Calculated properties

Calculations on the reaction H(g) + Cl* → HCl(g) (abstraction by a radical) at a surface Si atom on Si(001)-(2×1)-Cl surface, one C atom located just below the surface reaction site (2.36 nm² cell) with transition-state theory on HSE06-D3(BJ)//r2SCAN+rVV10 (remark: r2SCAN+rVV10 missed its lab check on barriers) yield a log10(rate/s⁻¹) per free site from the gas at 1 Torr, 400 °C of 2.8, a log10(rate/s⁻¹) per free site from the gas at 1 Torr, 600 °C of 3.5, a log10(rate/s⁻¹) per free site from the gas at 1 Torr, 800 °C of 4.0 and a log10(rate/s⁻¹) per free site from the gas at 1 Torr, 1000 °C of 4.3.
Calculations on the gas-phase reaction HfCp2Cl2 + cyclo[NHSiH2NHSiH2] → Hf(cyclo[NSiH2NHSiH2])Cp2Cl + HCl (second reactant: a molecular model of a silazane ring of two Si; surface modeled: silicon nitride) with transition-state theory with Eckart tunneling on r2SCAN-D4//ωB97X-D3(BJ) (remark: not checked against measurements; a structure keeps a stray imaginary mode) yield a log10 of the high-pressure-limit rate constant (cm³ molecule⁻¹ s⁻¹) at 100 °C of -20.7, a log10 of the high-pressure-limit rate constant (cm³ molecule⁻¹ s⁻¹) at 200 °C of -19.0, a log10 of the high-pressure-limit rate constant (cm³ molecule⁻¹ s⁻¹) at 300 °C of -18.2 and a log10 of the high-pressure-limit rate constant (cm³ molecule⁻¹ s⁻¹) at 400 °C of -17.8.
Calculations on an N atom (bonded to 5 Mo of the surface) of reacted NF3 (split into N (on Mo) and 3 × F (on Mo)) on Mo(110), with half a layer of O in threefold hollows (2×1) (coverage 0.89 per nm²) with r2SCAN ΔSCF on r2SCAN+rVV10 geometries (remark: its lab check passed, but had no case like this; other products may be lower) yield an EB(N 1s) (EF = 0, calibrated to one experimental line) of 397.33 eV.
With r2SCAN-D4//ωB97X-D3(BJ), we obtain for gaseous Mo(CO)(CNMe) (name: carbonyl(methyl isocyanide)molybdenum) (remark: a ground state's spin is unsure) a quintet-state electronic energy with respect to the triplet state of 0.24 eV.
With HSE06 on r2SCAN geometries, we obtain for the ISF lying in the (111) plane of carbon in Fd-3m (under 2% tensile biaxial strain in the plane, repeated every 47 Å) (remark: not checked against measurements) a calculated bandgap of the fault-free crystal of 5.177 eV.
With HSE06, we obtain for BaNi2P2 in I4/mmm (r2SCAN structure) a product of bulk resistivity and electron mean free path for current along a, with constant mean free path of 8.47 ×10⁻¹⁶ Ω m², a c-axis ρ₀λ figure of merit in the constant-mean-free-path approximation of 28.6 ×10⁻¹⁶ Ω m² and a resistivity times electron mean free path (same λ for all states, from the directional mean of the conductivity) of 11.1 ×10⁻¹⁶ Ω m².
With r2SCAN+rVV10, we obtain for the reaction C4H12NSi* + H2 → C4H13NSi + H* at a full inhibitor layer of bis(dimethylamino)dimethylsilane (bound by SiMe2(NMe2)2 + H* → SiC4H12N* + C2H7N; 2.0 per nm²) on amorphous TiO2 with 4.1 OH/nm² (1.46 nm² cell) (remark: one patch of a glass that a learned potential made; the saddle covers only part of the step) a q_Bader of the reacting Ti atom at the transition state of 2.35 e, a q_Bader of the reacting O atom at the transition state of -1.40 e, a q_Bader of the reacting Si atom at the transition state of 3.00 e and a q_Bader of the reacting N atom at the transition state of -1.39 e.
With ωB97M-V/SMD//B3LYP-D4, we obtain for the intermediate in the aqueous cleavage of the Si-N bond of Si(OH)3-NHSiH3 (a cluster model of silicon nitride) by two HF (3 further explicit waters, etchant at 1 mol/L, its parts already together, associative path; at this point: adduct) a Wiberg index of the scissile Si–N bond to the leaving group of 0.40, an IAO net charge q(Si) of the central atom of 1.90 e, an IAO partial charge of the leaving nitrogen atom of -0.94 e and a new-bond Si–F Wiberg index of 0.52.
Calculations on an O atom (neighbours Ga at 1.82 Å (which has 4 O), Zn at 1.91 Å (4 O), In at 2.13 Å (6 O)) in amorphous In-Ga-Zn oxide (In:Ga:Zn = 3:1:2) (defect-free, quenched sample 7) with r2SCAN ΔSCF (remark: not checked against measurements; a learned potential made the glass) yield an O 1s binding energy relative to the average for oxygen in the defect-free film of 0.13 eV.
With LAK on r2SCAN geometries, we obtain for an O atom (bonded to 2 In and 2 Ga; to 1 In and 2 Ga without the defect; 2.61 Å from the defect) at an O vacancy (charge +2; the missing O was bonded to 2 In and 1 Ga; nearest metals Ga at 2.5 Å, In at 2.5 Å, In at 2.6 Å, Ga at 2.7 Å and In at 3.4 Å) in amorphous indium gallium oxide with an atomic In:Ga ratio of 1:1 (remark: such values missed their lab check; a learned potential made the glass; the sign means little, as η is near 1) an electric quadrupole coupling constant C_Q of the O-17 nucleus of -2.35 MHz.
With rev-vdW-DF2 with HSE06 band edges, we obtain for hydrogen incorporated on the oxygen sublattice in ferroelectric lithium tantalate (with the pure elements as reservoirs) (remark: not checked against measurements) a defect formation enthalpy with the Fermi energy at midgap of 3.50 eV and a stable charge state q at midgap EF of 1 e.
With HSE06 + one-dimensional multiphonon theory, we obtain for interstitial F in InGaZnO4 in P2/m (with its cations ordered, net spin 1 μB at charge 0 and 0 μB at charge -1) (remark: the carrier changes its orbital on the way; one vibration describes it poorly; from an extrapolated curve; other routes probably dominate; such values missed their lab check badly, and real capture can be far faster) a direct multiphonon hole capture cross-section at 300 K, charge state -1 of 3.2e-15 cm², a direct multiphonon hole capture cross-section at 150 K, charge state -1 of 4.1e-15 cm², a direct multiphonon hole capture cross-section at 450 K, charge state -1 of 2.6e-15 cm², a hole trapping coefficient at 300 K via direct multiphonon emission, trap charge state -1 prior to capture of 2.6e-08 cm³/s and a local Arrhenius activation energy of the cross-section for capturing a hole at charge -1, near 300 K of -0.01 eV.
With binary-encounter-Bethe (BEB) theory on Hartree-Fock orbitals with an ωB97M-V threshold, we obtain for gaseous c-C2H4O (name: ethylene oxide) (remark: not checked against measurements) an incident electron energy at maximum ionization cross section of 83 eV.
With vdW-DF2, we obtain for EtOH adsorbed on TiN(111), with a full layer of O in the places of the next N, and H on one O in three (coverage 1.08 per nm², intact) (remark: not checked against measurements; an idealized termination) an adsorption energy E_ads (negative = exothermic) of -0.67 eV.
Calculations on the H3PO4-aided reaction of Si(NH2)3-NHSi(NH2)3 (SiN cluster model) with liquid water to break the Si-N bond (3 further explicit waters, etchant at 1 mol/L, associative path) with ωB97M-V/SMD//B3LYP-D4 (remark: this method missed its lab check; probably overstates the barrier, as another protonated group would leave first; ωB97M-V's Si-N barriers are far below those from measured etch rates) yield a gas-phase electronic contribution to ΔG‡ at 25 °C of 27.9 kJ/mol, a continuum solvation contribution to ΔG‡ at 25 °C of 30.8 kJ/mol, a ΔZPVE term in ΔG‡ (25 °C) of -15.6 kJ/mol, a thermal enthalpy correction to ΔG‡ (excluding ZPE) at 25 °C of 0.7 kJ/mol and an entropy correction (-TΔS) to the Gibbs activation energy at 25 °C of -2.5 kJ/mol.
Calculations on an interstitial titanium atom in hafnium dioxide in Pca21 (in the lowest form on its migration path) with HSE06 (remark: not checked against measurements) yield a relaxation volume for q = +4, EF at the VBM of 25.1 Å^3 and a trace of the relaxation volume tensor for q = +4, EF at the CBM of 30.7 Å^3.